First-principles data

With rVV10, we obtain for WZrS4 [Cm] a formation energy of -1.10 eV atom⁻¹.

With vdW-DF3-opt2, we obtain for GaAsS4 [I-4] (4.5 GPa) a V/N of 20.2 Å³ per atom.

Calculations on Al3SrSi [I4mm] with MS-PBEl (remark: doubtful) yield a N(E) within ~0.2 eV of E_F of 0.299 states/eV per atom.

With r2SCANh, we obtain for TaNaCs2Se4 [I-42m] a computed bandgap energy of 3.00 eV.

With r2SCAN meta-GGA, we obtain for AuRbCsSb [P2_1/m] (at the lattice parameters of CsRbAgSb) a computed bandgap energy of 1.25 eV.

With optB86b-vdW, we obtain for HfZrS3Te [P3m1] (+0.75% biaxial strain in the (0001) plane) a N(E) within ~0.2 eV of E_F of 0.239 states/eV per atom, a strain energy of 0.842 meV per atom and an average in-plane normal stress (+ tensile, − compressive) of 0.862 GPa.

Calculations on indium(III) phosphate (InPO4) [F-43m] with r2SCAN meta-GGA yield a computed lowest direct bandgap of 3.947 eV.

With r2SCAN meta-GGA, we obtain for Ag2NaKC4N4 [P2/m] (4 GPa) (remark: without LO-TO splitting) a highest-frequency Γ mode without LO–TO splitting of 2218 1/cm.

With HSE06 hybrid DFT, we obtain for nickel(II) perrhenate (NiRe2O8) [P-3m1] (+3% (0001) biaxial strain) a largest atomic spin magnetic moment of 1.779 Bohr magnetons.

With B1WC, we obtain for bismuth oxyselenide (Bi2O2Se) [I4/mmm] ((110) biaxial strain, ε_∥ = +3%, ε_⊥ = 0) a computed lowest direct bandgap of 1.981 eV, a strain energy of 18.86 meV per atom and an average in-plane normal stress (+ tensile, − compressive) of 5.516 GPa.

With MS1, we obtain for InCd2KTe4 [I-42m] a V/N of 39.6 Å³ per atom.

Calculations on K2SeI4 [I4/mmm] with HSE06 hybrid DFT yield a computed bandgap energy of 2.45 eV.

With DFT (PBEsol), we obtain for MoRu3Cu2 [P4/mmm] a V/N of 13.2 Å³ per atom.

Calculations on Zr2WS3Se3 [P3m1] with GFN1-xTB (tight binding) (remark: doubtful: it relaxed to a cell whose proportions differ from the given one's by over 8%; without LO-TO splitting) yield a highest-frequency Γ mode without LO–TO splitting of 293 1/cm.

Calculations on iron pernitride (FeN2) [Pnnm] with SevenNet-l3i5 (machine-learned potential) yield a wavenumber of the lowest-lying optical phonon at the Brillouin zone centre (negative if imaginary) of 161.3 1/cm.

Calculations on Al2BP3 [P3m1] with DFT-LDA yield a computed lowest direct bandgap of 1.294 eV.